PdCoGe2Si2 (R3m), indium incorporated on the silicon sublattice (4-fold site), 1 out of 8 | SevenNet-0 (machine-learned potential) | energy of substitution 0.1 eV
ε-dititanium nitride (P4_2/mnm), tantalum incorporated on the titanium sublattice, 1 out of 16 | r2SCAN+SOC | DOS within ~0.4 eV of EF 0.459 states/eV per atom